DFT results

DFT-r2SCAN run on CrW4NbN6 (P-6m2), neutral N monovacancy (next to 6 W), periodic cell with 48 atoms (remark: not the ground state) finished: average nearest-neighbor outward relaxation at the defect site = -0.036 Å
DFT-r2SCAN run on Pt2BaAs2 (I4/mmm), neutral Pt monovacancy, periodic cell with 25 atoms finished: average nearest-neighbor outward relaxation at the defect site = 0.119 Å, largest displacement of a host atom = 0.261 Å
DFT-r2SCAN run on Al7Ag2La2Sr (C2/m), neutral Al monovacancy (6-fold site), periodic cell with 36 atoms finished: average nearest-neighbor outward relaxation at the defect site = 0.014 Å, largest displacement of a host atom = 0.076 Å
DFT-r2SCAN run on TaSc2Ba3O9 (P-3m1), neutral Sc antisite on the Ba site (site 1 of 2), periodic cell with 30 atoms finished: average nearest-neighbor outward relaxation at the defect site = -0.028 Å, largest displacement of a host atom = 0.662 Å
DFT-r2SCAN run on GaLi3Cs2O4 (Ibam), neutral Li monovacancy (site 1 of 2), periodic cell with 40 atoms finished: average nearest-neighbor outward relaxation at the defect site = 0.173 Å, largest displacement of a host atom = 0.210 Å
DFT-PBEsol run on CoRb3H6 (Fm-3m), neutral Rb monovacancy (12-fold site), periodic cell with 40 atoms finished: average nearest-neighbor outward relaxation at the defect site = 0.138 Å, largest displacement of a host atom = 0.320 Å
DFT-r2SCAN run on AlCoIrTa (P4mm), neutral Al monovacancy, periodic cell with 32 atoms finished: average nearest-neighbor outward relaxation at the defect site = -0.011 Å, largest displacement of a host atom = 0.054 Å
r²SCAN+D3(BJ) run on Zr2Hf3S9Se (P3m1), neutral Zr monovacancy (site 2 of 2), periodic cell with 45 atoms finished: average nearest-neighbor outward relaxation at the defect site = -0.239 Å, largest displacement of a host atom = 1.025 Å
DFT-r2SCAN run on GaPd6Zr (P4/mmm), neutral Pd antisite on the Ga site, periodic cell with 32 atoms finished: average nearest-neighbor outward relaxation at the defect site = 0.025 Å, largest displacement of a host atom = 0.031 Å
DFT-r2SCAN run on Mg2Pd5Au5 (C2/m), neutral Pd vacancy (next to 8 Au, 2 Mg and 2 Pd), 36-atom cell finished: average nearest-neighbor outward relaxation at the defect site = -0.030 Å, largest displacement of a host atom = 0.054 Å
DFT-r2SCAN run on SnCdPAs (P1), neutral As antisite on the Cd site, periodic cell with 32 atoms finished: average nearest-neighbor outward relaxation at the defect site = -0.056 Å, largest displacement of a host atom = 0.215 Å
DFT-r2SCAN run on Pb8S3SeTe4 (R-3m), neutral Se antisite on the Pb site (next to 3 S and 3 Te), periodic cell with 32 atoms finished: average nearest-neighbor outward relaxation at the defect site = 0.115 Å, largest displacement of a host atom = 0.289 Å
DFT-r2SCAN run on MoWNbTa (F-43m), neutral Mo monovacancy, periodic cell with 32 atoms finished: average nearest-neighbor outward relaxation at the defect site = -0.053 Å, largest displacement of a host atom = 0.055 Å
DFT-r2SCAN run on CsKZn2As2 (P-3m1), neutral Zn vacancy, 24-atom cell finished: average nearest-neighbor outward relaxation at the defect site = 0.040 Å, largest displacement of a host atom = 0.105 Å
DFT-r2SCAN run on Ni (Fm-3m), neutral vacancy, periodic cell with 27 atoms finished: average nearest-neighbor outward relaxation at the defect site = -0.028 Å, largest displacement of a host atom = 0.028 Å
DFT-r2SCAN run on RbNiC2N2Cl (I4/mmm), neutral C-on-Cl antisite, 28-atom cell finished: average nearest-neighbor outward relaxation at the defect site = -1.243 Å, largest displacement of a host atom = 1.243 Å
DFT-r2SCAN run on Zn2CaBaGe2 (P-3m1), neutral Ca antisite on the Ba site, periodic cell with 24 atoms finished: average nearest-neighbor outward relaxation at the defect site = -0.059 Å, largest displacement of a host atom = 0.075 Å
DFT-r2SCAN run on InCu2Rh (I-4m2), neutral Cu monovacancy (site 2 of 2), periodic cell with 32 atoms finished: average nearest-neighbor outward relaxation at the defect site = -0.018 Å, largest displacement of a host atom = 0.117 Å
DFT-PBEsol run on CrTi3Zr2N6 (Amm2), neutral Ti monovacancy (site 3 of 3), periodic cell with 24 atoms finished: average nearest-neighbor outward relaxation at the defect site = 0.098 Å, largest displacement of a host atom = 0.188 Å
DFT-PBEsol run on Pt3Mg5 (P-1), neutral Pt monovacancy (8-fold site), periodic cell with 32 atoms finished: average nearest-neighbor outward relaxation at the defect site = 0.060 Å, largest displacement of a host atom = 0.152 Å
DFT-r2SCAN run on Ga2TaSbO8 (Cmmm), neutral Ga vacancy, 24-atom cell finished: average nearest-neighbor outward relaxation at the defect site = 0.106 Å, largest displacement of a host atom = 0.470 Å
DFT-r2SCAN run on Mo5W7 (Cmmm), neutral Mo antisite on the W site (site 2 of 3), periodic cell with 24 atoms finished: average nearest-neighbor outward relaxation at the defect site = -0.002 Å, largest displacement of a host atom = 0.003 Å
DFT-r2SCAN run on CuAgCo2 (Cm), neutral Cu antisite on the Co site (next to 9 Co and 3 Cu), periodic cell with 36 atoms finished: average nearest-neighbor outward relaxation at the defect site = 0.027 Å, largest displacement of a host atom = 0.046 Å
DFT-r2SCAN run on Al3InP3Sb (R3m), neutral In monovacancy, periodic cell with 32 atoms finished: average nearest-neighbor outward relaxation at the defect site = -0.151 Å, largest displacement of a host atom = 0.232 Å